Computed values

BaIrGe (space group P4/nmm), Ge-site Si (Si$_{\mathrm{Ge}}$), site fraction 1/16 by r2SCAN → lattice constant a 4.194 Å, lattice constant c 10.04 Å, mean distance from the doped site to its 4 nearest neighbours 2.371 Å, change in volume per atom -0.202 %
Mo$_{2}$SSe$_{2}$Te (space group P-6m2) by HSE06 → calculated widest gap near the Fermi level 0.573 eV, calculated gap between filled and empty levels 0.573 eV